First-principles data

Calculations on CeNi2Sn2 (I4/mmm, #139) with DFT (r2SCAN) yield a lowest plasmon frequency of 13.18 eV and a width of the hyperbolic frequency range of 0.00 eV.
Calculations on NiPd8Ag2 (C2/m, #12) with r2SCAN + SOC yield a magnetic anisotropy constant K of 0.59 MJ/m³, an E_MAE of 0.61 meV per magnetic atom, an anisotropy field B_a of 6.5 T, a dimensionless magnetic hardness (κ) of 3.78 and a theoretical limit of the magnetic energy product (BH)_max of 10 kJ/m³.
Calculations on NiPd3 (Pmm2, #25) with DFT (r2SCAN) yield an average partial charge on nickel by Bader partitioning of 0.37 e and an average partial charge on palladium by Bader partitioning of -0.12 e.
Calculations on the 193Ir Mössbauer spectrum of Na3Ir(NO2)6 (R-3m) with DFT (r2SCAN) yield an Ir quadrupole splitting of -0.15 mm/s, an EFG tensor eigenvalue V_zz for Ir of -0.96 ×10²¹ V/m² and a η of the EFG at Ir of 0.00.
Calculations on interstitial Sr in Ba3SrO4 (Cmmm) with r2SCAN with HSE06 band edges (remark: further charges may be stable) yield an ε(2+/+) − E_v of 3.39 eV.
With DFT (r2SCAN), we obtain for Y4GaSn (C2/c, #15) a Curie temperature (Tc) of 119 K, a mean-field ordering temperature of 229 K and a Curie–Weiss temperature of 227 K.
With DFT (r2SCAN), we obtain for NiCo3Cr8S16 (Pmm2) a d_NN(Ni–S) of 2.25 angstrom, a d_NN(Co–S) of 2.28 angstrom and a d_NN(Cr–S) of 2.38 angstrom.
With DFT (r2SCAN), we obtain for Sr8Ag2Ge (Cm) a total magnetic moment per atom of 0.00 μ_B/atom.
With r2SCAN + SOC, we obtain for Y3MnAu5 (R-3) a magnetic anisotropy constant K of 0.44 MJ/m³ and an E_MAE of 0.52 meV per magnetic atom.
Calculations on NiPd3Ga (C2/m, #12) with DFT (r2SCAN) yield a Ni 3d partial density of states at the Fermi level per eV per Ni atom of 1.01, a Pd 4d partial density of states at the Fermi level per eV per Pd atom of 0.34, a Ga 4s partial density of states at the Fermi level per eV per Ga atom of 0.064 and a Ga 4p partial density of states at the Fermi level per eV per Ga atom of 0.30.
With r2SCAN+rVV10, we obtain for Ba3Pt2Sb3 (Cmcm, #63) an EFG tensor eigenvalue V_zz for Pt of 33.0 ×10²¹ V/m² and a η of the EFG at Pt of 0.27.
With r2SCAN + SOC, we obtain for WFe5Al2 (I4/mmm, #139) a magnetic anisotropy constant K of 0.74 MJ/m³ and an E_MAE of 0.094 meV per magnetic atom.
Calculations on Nb at the Mo position (Nb_Mo) in 2H-molybdenum disulfide (P63/mmc, #194) with r2SCAN+rVV10 with HSE06 band edges yield an E_c − ε(0/-) of 1.39 eV.
With r2SCAN with HSE06 band edges, we obtain for a Sr interstitial (Sr_i) in SrCa3Ge2 (Pmc21, #26) (under the most favorable growth conditions for the defect) (remark: further charges may be stable) an E_form (E_F at midgap) of 2.15 eV.
With DFT (r2SCAN), we obtain for AgTeSeO6 (C2/c, #15) an unscreened plasma frequency of 0.62 eV, a Fermi velocity v_F (rms) of 1.31 ×10⁵ m/s, a bulk resistivity × electron mean free path of 180 ×10⁻¹⁶ Ω m², a ħω_p,min of 0.39 eV, a largest principal plasma frequency of 0.75 eV and a best-axis ρλ of 126 ×10⁻¹⁶ Ω m².
Calculations on K2AlF6 (P-3m1, #164) with hybrid DFT (HSE06) yield a calculated band gap of 0.62 eV.
Calculations on RbSb2Se4 (P-1) with r2SCAN + SOC (remark: The undoped crystal's own electrons and holes change the coefficient by 10 μV/K or more up to 10¹⁸ per cm³ at 900 K, and the second set's often at heavier doping and lower temperature too. Those values hang on the gap, and on giving electrons and holes the same relaxation time. r2SCAN usually makes a gap too narrow. HSE06 gives these bands a gap of 1.56 eV) yield an intrinsic Seebeck coefficient at 600 K of -141 uV/K and an intrinsic Seebeck coefficient at 900 K of -97 uV/K.
With DFT (r2SCAN), we obtain for Nb6Rh5Ir (Immm, #71) an EFG tensor eigenvalue V_zz for Ir of 3.16 ×10²¹ V/m², a η of the EFG at Ir of 0.17, an unsigned quadrupole coupling constant (QCC) of Ir of 62.3 MHz and a highest nuclear quadrupole resonance frequency of iridium of 31.3 MHz.
Calculations on Zr at the La position (Zr_La) in lanthanum oxytelluride (La2O2Te) (I4/mmm, #139) (under the most favorable growth conditions for the defect) with r2SCAN with HSE06 band edges yield an E_form (E_F at midgap) of 0.28 eV.
With DFT (r2SCAN), we obtain for SrCa4Ir (Immm, #71) an unsigned quadrupole coupling constant (QCC) of Ir of 456 MHz and a highest nuclear quadrupole resonance frequency of iridium of 234 MHz.
Calculations on recoil-free γ-ray resonance absorption by iridium-193 in Lu5Ir4Si10 (P4/mbm, #127) with DFT (r2SCAN) yield an Ir quadrupole splitting of -1.39 mm/s, an EFG tensor eigenvalue V_zz for Ir of -8.75 ×10²¹ V/m² and a η of the EFG at Ir of 0.44.
Calculations on K3AuO3 (P21/c, #14) with DFT (r2SCAN) yield an EFG tensor eigenvalue V_zz for Au of 22.1 ×10²¹ V/m², a η of the EFG at Au of 0.36, an unsigned quadrupole coupling constant (QCC) of Au of 292 MHz and a highest nuclear quadrupole resonance frequency of gold of 149 MHz.
With DFT (r2SCAN), we obtain for the 189Os Mössbauer spectrum of OsB2 (P63/mmc) a quadrupole coupling eQV_zz at the Os site of -16.21 mm/s, an EFG tensor eigenvalue V_zz for Os of -22.8 ×10²¹ V/m² and a η of the EFG at Os of 0.00.
Calculations on CrZn5 (Cmmm, #65) with r2SCAN + SOC yield a μ_orb of Cr (spins ∥ c) of -0.020 μB and a m_L(Cr) with the spin axis along [−0.17 1 0] of -0.020 μB.